DFT results

tetragonal Ca2SSe [P4/mmm] by LDA -> calculated smallest direct gap 1.818 eV
tetragonal AgKSe [P4/nmm], under +5.4% shear between [001] and [110] by HSE06 -> calculated smallest direct gap 1.361 eV, energy relative to the unstrained cell 3.170 meV/atom, shear stress 0.711 GPa